Calculated properties

With r2SCAN+rVV10, we obtain for MoO2Cl2·H2O (Pmn2_1, no. 31) a mean phonon frequency ⟨ω⟩ for Mo atoms of 255 cm-1, a mean phonon frequency ⟨ω⟩ for O atoms of 440 cm-1, a mean phonon frequency ⟨ω⟩ for H atoms of 1607 cm-1 and a mean phonon frequency ⟨ω⟩ for Cl atoms of 179 cm-1.